{"compound": "AlPO4", "space_group": "P21", "expt.": "AlPO4 (phase not stated): static permittivity 3 (microwave dielectric ceramic)", "method": "DFT (r2SCAN)", "static k value": 3.8}
{"compound": "monoclinic MgAlO(PO4)", "space_group": "P21/c", "method": "r2SCAN+rVV10", "static k value": 5.2}
{"compound": "monoclinic Mg3(BO3)(OH)2F", "space_group": "P21/m", "method": "r2SCAN+rVV10", "static k value": 6.5}
{"compound": "orthorhombic NaGe3P3", "space_group": "Pmc21", "method": "DFT (r2SCAN)", "static k value": 10.8}
{"compound": "tetragonal CaCo2O4", "space_group": "I41/a", "method": "r2SCAN+U, with HSE06's ε∞", "static k value": 10.5}
{"compound": "monoclinic AlNb3O9", "space_group": "C2/c", "expt.": "AlNb3O9 (phase not stated): static permittivity 170 (ceramic, 298 K, approximate)", "method": "DFT (r2SCAN)", "static k value": 9.0}
{"compound": "Mg3V2O8", "space_group": "Cmce", "expt.": "static permittivity 7.9 (ceramic, microwave frequency, sintered at 950 C)", "method": "r2SCAN+rVV10", "static k value": 8.8}